Simulation summary

Within r2SCAN+D3(BJ), Ta incorporated on the Sc sublattice (next to 8 Ag) in Sc-Rh-Ag compound Sc5RhAg4 in P4/mmm, No. 123 (1-in-20 replacement) (remark: doubtful: it includes the strain energy of another functional's geometry) is found to have a substitutional energy of 2.26 eV.